Computed values

1. Al3Sc (scandium trialuminide) (space group Pm-3m), argon interstitial, Ar on the Al site with that Al pushed off-site, p(Ar) = 1 bar, provided no compound forms: r2SCAN+rVV10 on rescaled r2SCAN geometries (remark: not checked against measurements; the small cell strains the interstitial, raising its energy) log10 of the solubility in Ar atoms per host atom (100 °C) -112.9, log10 of the solubility in Ar atoms per host atom (400 °C) -65.2, log10 of the solubility in Ar atoms per host atom (800 °C) -43.1
2. Rh (metallic rhodium) (space group Fm-3m), Ar trapped at a vacancy, p(Ar) = 1 bar, vacancies in thermal equilibrium, compound formation neglected: PBEsol on rescaled r2SCAN geometries (remark: not checked against measurements) log10 of the solubility in Ar atoms per host atom (100 °C) -104.5, log10 of the solubility in Ar atoms per host atom (400 °C) -60.8, log10 of the solubility in Ar atoms per host atom (800 °C) -40.4
3. Mo (space group Im-3m), interstitial Ar, under 1 bar of Ar, if no compound forms: r2SCAN (remark: not checked against measurements) log10 of the solubility in Ar atoms per host atom (100 °C) -180.9, log10 of the solubility in Ar atoms per host atom (400 °C) -103.2, log10 of the solubility in Ar atoms per host atom (800 °C) -67.2